Crystal, Symmetry, System, Method, Remark, Result, observed
PbFBr, P4/nmm, -, PET-MAD-S 1.6 (machine-learned potential), -, E_form -1.9 eV atom⁻¹, -
Pd5Ti3, P4/mmm, (001)-plane biaxial strain: -1.5%, MACE-MPA-0 (machine-learned potential), -, "E_strained − E_unstrained 4.660 meV atom⁻¹; average in-plane normal stress (+ tensile, − compressive) -3.088 GPa", -
SrSnF6, P312, -, MS0, -, E_form -3.1 eV atom⁻¹, -
TaNi5, P-62m, "-4.5% uniaxial strain along [0001], other dimensions held", r²SCAN+SOC, -, N(E) within ~0.2 eV of EF 0.686 states/eV per atom; E_strained − E_unstrained 32.45 meV atom⁻¹; tension-positive uniaxial stress -21.22 GPa, -
Ga2MnO4, I-4, -, LDA, -, C44 44.17 GPa; ω_max(Γ) of the simulation cell 708.0 1/cm; largest local magnetic moment (spin contribution) 4.675 μB; Poisson's ratio (Voigt–Reuss–Hill average) 0.372; longitudinal wave velocity of the polycrystalline aggregate 5.210 km/s; polycrystalline shear wave velocity 2.354 km/s, "Ga2MnO4 (cubic, Fd-3m): ordered moment 3.6 μB (for Mn, 4.2 K)"
NbTi2Ru3, P4/mmm, on the lattice of ZrTi2Ru3, HSE06, without LO-TO splitting, ω_max(Γ) 332 1/cm, -
AgAlO4Zn2, I-42m, -, r²SCAN+D4, -, hole effective mass mh* harmonically averaged over directions 2.191 mₑ; ω_max(Γ) of the simulation cell 741.5 1/cm, -
BaRuAs, P4/nmm, +2% biaxial strain in the (001) plane, r2SCAN, -, atomic volume 30 Å³ per atom, -
Bi2TeS, R3m, -, PBEsol, -, theoretical band-gap energy 0.0 eV, -
ZrNbC2, R-3m, -, MS2, doubtful: it includes the strain energy of another functional's geometry, E_form -0.8 eV atom⁻¹, -
HfRu2Si, Fm-3m, -, PET-OMAD-S (machine-learned potential), -, longitudinal wave velocity of the polycrystalline aggregate 5.740 km/s; polycrystalline shear wave velocity 3.124 km/s; θD^el 427.2 K, -
AgCu2Ir, P4/mmm, -, r2SCAN, -, atomic volume 14 Å³ per atom, -
S4SeSn, P2/m, at p = 8 GPa, rVV10, -, lowest Γ-point phonon frequency excluding acoustic modes (imaginary reported as negative) 70.07 1/cm, -
CdSrZn, P4/nmm, -, PBEsol, -, atomic volume 26 Å³ per atom, -
CdZn3O4, R-3m, -, MACE-MPA-0+D3(BJ) (machine-learned potential), -, C44 59.38 GPa; Poisson's ratio (Voigt–Reuss–Hill average) 0.344; longitudinal wave velocity of the polycrystalline aggregate 5.923 km/s; polycrystalline shear wave velocity 2.887 km/s; θD^el 438.1 K, -
B4TiW3, Pmm2, -, PBEsol, -, θD^el 626.4 K, -